Simulation summary

Crystal	System	Method	Remark	Result
amorphous InGaZnO4 cooled from the melt at 3 K/ps	O atom (bonded to 2 In, 1 Ga and 1 Zn; to 2 In and 1 Ga without the defect; 2.16 Å from the defect) at an O vacancy holding one H (charge -1; as H on metal; the missing O was bonded to 2 In and 1 Zn; nearest metals In at 1.8 Å, In at 1.8 Å, Zn at 2.0 Å, Ga at 3.0 Å and Ga at 3.4 Å)	HSE06 on r²SCAN geometries	such values missed their lab check; a learned potential made the glass; metals trap two of the electrons, and in HSE06 such forms are almost never as stable as charge +1	¹⁷O NMR quadrupolar coupling parameter C_Q 3.31 MHz
amorphous indium gallium zinc oxide with an atomic ratio of In:Ga:Zn = 1:2:1	O atom (bonded to 1 In and 2 Ga; 3.80 Å from the defect) at an O vacancy holding two H (charge +2; as one H on metal and a hydroxyl; the missing O was bonded to 1 Ga and 3 Zn; nearest metals Zn at 1.8 Å, Zn at 1.9 Å, Zn at 2.1 Å, Ga at 2.4 Å and In at 3.4 Å)	LAK on r²SCAN geometries	such values missed their lab check; a learned potential made the glass	¹⁷O NMR quadrupolar coupling parameter C_Q 4.99 MHz
non-crystalline Ga-Zn oxide of metal composition Ga:Zn = 2:1	O atom (bonded to 2 Ga and 1 Zn; 3.79 Å from the defect) at interstitial H (charge +1; as a hydroxyl; nearest metals Ga at 2.4 Å, Ga at 2.5 Å, Zn at 2.8 Å, Zn at 2.9 Å and Zn at 3.3 Å)	HSE06 on r²SCAN geometries	such values missed their lab check; a learned potential made the glass; includes a lasting rearrangement of the glass; the sign means little, as η is near 1	¹⁷O NMR quadrupolar coupling parameter C_Q 5.09 MHz
amorphous indium gallium zinc oxide with an atomic ratio of In:Ga:Zn = 4:1:1	O atom (bonded to 3 In and 1 Ga at 2.07 to 2.22 Å), sample 2, generated by quenching, no defect introduced	LAK on r²SCAN geometries	such values missed their lab check; a learned potential made the glass	¹⁷O NMR quadrupolar coupling parameter C_Q -1.92 MHz
non-crystalline Ga-Zn oxide of metal composition Ga:Zn = 5:1	O atom (bonded to 3 Ga; 2.17 Å from the defect) at an O vacancy (charge +2; the missing O was bonded to 3 Ga and 1 Zn; nearest metals Ga at 2.1 Å, Ga at 2.3 Å, Ga at 2.8 Å, Zn at 2.9 Å and Ga at 3.1 Å)	r²SCAN	such values missed their lab check; a learned potential made the glass; includes a lasting rearrangement of the glass	¹⁷O NMR quadrupolar coupling parameter C_Q 5.07 MHz; η (EFG) 0.24
amorphous In-Ga-Zn oxide (In:Ga:Zn = 2:1:2)	O atom (bonded to 4 In and 1 Zn; 3.76 Å from the defect) at an O vacancy holding one H (charge -1; as H on metal; the missing O was bonded to 2 Ga and 1 Zn; nearest metals Zn at 1.7 Å, Ga at 1.8 Å, Ga at 2.6 Å, Zn at 2.9 Å and In at 3.2 Å)	LAK on r²SCAN geometries	such values missed their lab check; a learned potential made the glass; it may ionize in a larger cell; metals trap two of the electrons, and in HSE06 such forms are almost never as stable as charge +1; includes a lasting rearrangement of the glass	¹⁷O NMR quadrupolar coupling parameter C_Q 1.42 MHz
amorphous indium gallium zinc oxide with an atomic ratio of In:Ga:Zn = 2:2:1	O atom (bonded to 1 Ga and 2 Zn at 1.86 to 1.97 Å), sample 5, generated by quenching, no defect introduced	r²SCAN with semicore states	such values missed their lab check; a learned potential made the glass	¹⁷O NMR quadrupolar coupling parameter C_Q 2.89 MHz
amorphous In-Ga-Zn oxide (In:Ga:Zn = 2:1:1)	O atom (bonded to 3 In; 2.94 Å from the defect) at an O vacancy holding two H (charge +2; as one H on metal and a hydroxyl; the missing O was bonded to 3 In; nearest metals In at 1.9 Å, In at 2.1 Å, In at 2.3 Å, In at 3.1 Å and Ga at 3.3 Å)	LAK on r²SCAN geometries	such values missed their lab check; a learned potential made the glass	¹⁷O NMR quadrupolar coupling parameter C_Q 5.06 MHz
non-crystalline In-Zn oxide of metal composition In:Zn = 1:1	O atom (bonded to 2 In and 2 Zn; to 2 In and 1 Zn without the defect; 2.86 Å from the defect) at interstitial H (charge -1; as H on metal; nearest metals In at 2.0 Å, In at 2.0 Å, Zn at 2.8 Å, In at 2.9 Å and In at 3.8 Å)	r²SCAN	such values missed their lab check; a learned potential made the glass; usually not the lowest form at this charge	¹⁷O NMR quadrupolar coupling parameter C_Q 3.54 MHz; η (EFG) 0.75
amorphous In-Ga-Zn oxide (In:Ga:Zn = 1:1:2)	O atom (bonded to 1 In, 1 Ga and 1 Zn; 3.25 Å from the defect) at an O vacancy (charge +2; the missing O was bonded to 1 In, 1 Ga and 2 Zn; nearest metals Zn at 2.4 Å, In at 2.5 Å, Zn at 2.7 Å, Zn at 2.9 Å and Ga at 3.0 Å)	HSE06 on r²SCAN geometries	such values missed their lab check; a learned potential made the glass; includes a lasting rearrangement of the glass	¹⁷O NMR quadrupolar coupling parameter C_Q 4.39 MHz
amorphous In-Ga oxide (In:Ga = 2:1)	O atom (bonded to 3 In and 1 Ga at 1.88 to 2.26 Å), defect-free, quenched sample 2	HSE06 on r²SCAN geometries	such values missed their lab check; a learned potential made the glass	¹⁷O NMR quadrupolar coupling parameter C_Q -2.00 MHz
amorphous indium gallium zinc oxide with an atomic ratio of In:Ga:Zn = 1:1:4	O atom (bonded to 2 In, 1 Ga and 1 Zn; 3.67 Å from the defect) at an O vacancy holding one H (charge +1; as H on metal; the missing O was bonded to 1 In and 3 Zn; nearest metals Zn at 1.7 Å, Zn at 1.9 Å, In at 2.2 Å, Zn at 2.5 Å and Ga at 3.6 Å)	LAK on r²SCAN geometries	such values missed their lab check; a learned potential made the glass	¹⁷O NMR quadrupolar coupling parameter C_Q -2.93 MHz
amorphous indium gallium zinc oxide with an atomic ratio of In:Ga:Zn = 5:1:3	O atom (of a hydroxyl; neighbours In at 2.19 Å (which has 6 O), In at 2.21 Å (6 O), In at 2.44 Å (6 O); H at 0.966 Å; 0.97 Å from the defect) at interstitial H (charge +1; as a hydroxyl; nearest metals Zn at 2.3 Å, In at 2.6 Å, In at 2.7 Å, In at 2.7 Å and Zn at 3.0 Å)	LAK on r²SCAN geometries	such values missed their lab check; a learned potential made the glass	¹⁷O NMR quadrupolar coupling parameter C_Q -7.52 MHz; η (EFG) 0.52
Ga2O3 in the amorphous phase	O atom (bonded to 3 Ga at 1.83 to 1.96 Å), sample 3, generated by quenching, no defect introduced	r²SCAN	such values missed their lab check; a learned potential made the glass	¹⁷O NMR quadrupolar coupling parameter C_Q 5.70 MHz; η (EFG) 0.47
amorphous indium gallium zinc oxide with an atomic ratio of In:Ga:Zn = 1:3:6	O atom (bonded to 1 Ga and 3 Zn; 3.91 Å from the defect) at interstitial H (charge -1; as a hydroxyl; nearest metals Ga at 2.3 Å, Zn at 2.4 Å, Zn at 2.7 Å, Zn at 2.8 Å and In at 3.0 Å)	HSE06 on r²SCAN geometries	such values missed their lab check; a learned potential made the glass; metals trap two of the electrons, and in HSE06 such forms are almost never as stable as charge +1	¹⁷O NMR quadrupolar coupling parameter C_Q 3.36 MHz
amorphous In-Ga-Zn oxide (In:Ga:Zn = 1:3:2)	O atom (bonded to 3 Ga; 3.29 Å from the defect) at interstitial H (charge -1; as a hydroxyl; nearest metals Ga at 2.5 Å, Zn at 2.5 Å, Ga at 2.6 Å, In at 3.0 Å and Zn at 3.4 Å)	LAK on r²SCAN geometries	such values missed their lab check; a learned potential made the glass; metals trap two of the electrons, and in HSE06 such forms are almost never as stable as charge +1	¹⁷O NMR quadrupolar coupling parameter C_Q 5.40 MHz
amorphous In-Ga-Zn oxide (In:Ga:Zn = 3:1:2)	O atom (bonded to 1 In, 1 Ga and 1 Zn; 3.26 Å from the defect) at an O vacancy holding one H (charge +1; as H on metal; the missing O was bonded to 3 In; nearest metals In at 2.1 Å, In at 2.2 Å, In at 2.6 Å, Zn at 3.3 Å and Zn at 3.5 Å)	r²SCAN	such values missed their lab check; a learned potential made the glass	¹⁷O NMR quadrupolar coupling parameter C_Q 5.02 MHz; η (EFG) 0.73
amorphous indium gallium zinc oxide with an atomic ratio of In:Ga:Zn = 5:1:6	O atom (bonded to 3 In and 1 Zn; 3.32 Å from the defect) at interstitial H (charge -1; as H on metal; nearest metals Zn at 1.7 Å, Zn at 1.8 Å, In at 2.6 Å, In at 2.9 Å and Ga at 3.0 Å)	HSE06 on r²SCAN geometries	such values missed their lab check; a learned potential made the glass; usually not the lowest form at this charge	¹⁷O NMR quadrupolar coupling parameter C_Q -2.64 MHz
non-crystalline In-Zn oxide of metal composition In:Zn = 1:3	O atom (bonded to 1 In and 3 Zn; to 1 In and 4 Zn without the defect; 2.96 Å from the defect) at interstitial H (charge -1; as a hydroxyl; nearest metals Zn at 2.2 Å, Zn at 2.3 Å, In at 2.5 Å, In at 2.6 Å and In at 2.6 Å)	HSE06 on r²SCAN geometries	such values missed their lab check; a learned potential made the glass; it may ionize in a larger cell; metals trap two of the electrons, and in HSE06 such forms are almost never as stable as charge +1; includes a lasting rearrangement of the glass	¹⁷O NMR quadrupolar coupling parameter C_Q 2.13 MHz
amorphous indium gallium zinc oxide with an atomic ratio of In:Ga:Zn = 3:1:1	O atom (bonded to 3 In and 1 Ga; 3.46 Å from the defect) at an O vacancy holding two H (charge +2; as one H on metal and a hydroxyl; the missing O was bonded to 3 In; nearest metals In at 1.8 Å, In at 2.5 Å, In at 2.7 Å, Zn at 3.3 Å and In at 3.5 Å)	r²SCAN	such values missed their lab check; a learned potential made the glass	¹⁷O NMR quadrupolar coupling parameter C_Q -2.47 MHz; η (EFG) 0.62
non-crystalline Ga-Zn oxide of metal composition Ga:Zn = 1:1	O atom (bonded to 2 Ga and 1 Zn; 3.26 Å from the defect) at an O vacancy (charge 0; the missing O was bonded to 3 Ga; nearest metals Ga at 1.5 Å, Ga at 1.7 Å, Ga at 2.7 Å, Zn at 3.1 Å and Zn at 3.2 Å)	r²SCAN	such values missed their lab check; a learned potential made the glass	¹⁷O NMR quadrupolar coupling parameter C_Q 5.29 MHz; η (EFG) 0.35